Calculated properties

1. AuCuSn₂ (No. 187), (11-20) surface plane, film thickness 6.5 Å: GGA-PBEsol work function Φ 4.15 eV
2. SnSi (No. 1): MACE-MPA-0 (machine-learned potential) (remark: doubtful) average volume per atom 24.8 Å3/atom
3. thortveitite-type In₂Si₂O₇: GGA-PBEsol calculated E_g 3.08 eV
4. TaSiAs (No. 129), (100) surface plane, film thickness 8.7 Å: LDA density of electronic states g(E) within roughly 0.2 eV on either side of the Fermi level 0.501 states/eV per atom
5. HfVPt5NiSi8 (Pm): LDA calculated E_g 0.00 eV
6. RuPd₄AlI₂ (No. 139), 2D slab, N = 2 layers: LDA work function Φ 4.95 eV
7. NbW₂SiGe₅ (No. 8), (010) surface plane, film thickness 9.3 Å: r²SCAN work function Φ 4.26 eV
8. Na3VO4 (I-42m), (100) surface, 10.0 Å film: GGA-PBE ionization potential (IP) 5.25 eV